DFT results

pristine iridium (111) substrate, surface Ir atom (bonded to 9 Ir, and to C and B of the adsorbate; 0.2 Å above the adsorbate-free surface's top heavy atom) beside reacted BMe3 (split into C2H6B (on Ir) and CH3 (on Ir)), 0.98 nm⁻² coverage
functional: PBEsol ΔSCF on r²SCAN+rVV10 geometries
remark: its lab check passed, but had no case like this; other products may be lower
BE(Ir 4f7/2) relative to the Fermi edge with single-line experimental calibration: 60.55 eV
Ir 4f7/2 binding energy shift relative to the substrate peak: -0.25 eV